## tetragonal BaRhPtIn2 (#129)
r2SCAN results
absorption of a small sphere in water (400 to 700 nm): 24 μm²/μm³
absorption of a small sphere in water (700 to 1350 nm): 5.4 μm²/μm³

## tetragonal MgRhCu2 (#119)
r2SCAN results
absorption of a small sphere in water (400 to 700 nm): 17 μm²/μm³
absorption of a small sphere in water (700 to 1350 nm): 6.0 μm²/μm³

## Zr9Mo4Rh (P63/mmc)
r2SCAN results
absorption of a small sphere in water (400 to 700 nm): 12 μm²/μm³
absorption of a small sphere in water (700 to 1350 nm): 3.6 μm²/μm³

## rhombohedral Fe6CoGe (#166)
r2SCAN results
absorption of a small sphere in water (400 to 700 nm): 16 μm²/μm³
absorption of a small sphere in water (700 to 1350 nm): 5.0 μm²/μm³

## Ca3Ag2In4 (C2/m)
r2SCAN results
absorption of a small sphere in water (400 to 700 nm): 22 μm²/μm³
absorption of a small sphere in water (700 to 1350 nm): 4.7 μm²/μm³

## rhombohedral Ca2Pd3In (#166)
r2SCAN results
absorption of a small sphere in water (400 to 700 nm): 27 μm²/μm³
absorption of a small sphere in water (700 to 1350 nm): 3.7 μm²/μm³

## YZn4 (Cmcm)
r2SCAN results
absorption of a small sphere in water (400 to 700 nm): 22 μm²/μm³
absorption of a small sphere in water (700 to 1350 nm): 3.6 μm²/μm³

## tetragonal HfTa2N (#129)
r2SCAN results
absorption of a small sphere in water (400 to 700 nm): 20 μm²/μm³
absorption of a small sphere in water (700 to 1350 nm): 4.2 μm²/μm³

## hexagonal BaPtCu (#187)
r2SCAN results
absorption of a small sphere in water (400 to 700 nm): 14 μm²/μm³
absorption of a small sphere in water (700 to 1350 nm): 7.1 μm²/μm³

## orthorhombic CaMg2Zn10 (#69)
r2SCAN results
absorption of a small sphere in water (400 to 700 nm): 8.8 μm²/μm³
absorption of a small sphere in water (700 to 1350 nm): 2.4 μm²/μm³

## monoclinic ZrCu2Al4 (#11)
r2SCAN results
absorption of a small sphere in water (400 to 700 nm): 8.8 μm²/μm³
absorption of a small sphere in water (700 to 1350 nm): 3.8 μm²/μm³

## SrAg2GaGe (Imm2)
r2SCAN results
absorption of a small sphere in water (400 to 700 nm): 14 μm²/μm³
absorption of a small sphere in water (700 to 1350 nm): 6.6 μm²/μm³